{"formula": "Ag(111) + 1.2 Cl/nm² (adsorbed on the bare surface)", "case": "removal of one surface atom as Ag(g), 0.86 nm^2 surface supercell", "xc": "RPBE//r2SCAN+rVV10", "remark": "not checked against measurements; an upper bound", "lowest removal energy found among the sites, with any ligands supplied by the surface [eV]": 2.31}
{"formula": "rearranged form of bare C54-TiSi2(001), after adsorbing 15.3 Cl per nm²", "case": "removal of one surface atom as SiCl4(g), 1.57 nm^2 surface supercell", "xc": "RPBE//r2SCAN+rVV10", "remark": "not checked against measurements; a rebuilt layer, which a real surface needn't reach; an upper bound", "lowest removal energy found among the sites, with any ligands supplied by the surface [eV]": -0.68}
{"formula": "amorphous HfO2 with 6.7 OH per nm², after replacing 3.3 OH per nm² by Cl", "case": "removal of one surface atom as HfCl4(g), 1.20 nm² cell", "xc": "r2SCAN+rVV10", "remark": "not checked against measurements; a rebuilt layer, which a real surface needn't reach; an upper bound; one patch of a glass that a learned potential made", "lowest removal energy found among the sites, with any ligands supplied by the surface [eV]": 7.55}
{"formula": "Br-exchanged Si(110):H (one H per top Si atom) with 7.2 H per nm² converted to Br", "case": "removal of one surface atom as SiBr(g), 1.25 nm^2 surface supercell", "xc": "RPBE//r2SCAN+rVV10", "remark": "not checked against measurements; a rebuilt layer, which a real surface needn't reach; an upper bound", "lowest removal energy found among the sites, with any ligands supplied by the surface [eV]": 4.34}